Simulation summary

We ran HSE06 on r²SCAN+rVV10 geometries on SrTiO3 (perovskite, 8 f.u. cell, 7 Hf in place of Ti) (quasi-random site occupation (one cell), zero-stress geometry) (remark: not checked against measurements) and found that its energy relative to 0.125 perovskite SrTiO3 + 0.875 perovskite SrHfO3 is 38.1 meV per formula unit.